Calculated properties

Calculations on intermetallic Hf2MoRu (110) (#123) (film 6.8 angstroms in thickness) with mBEEF yield a vacuum work function of 4.4 eV.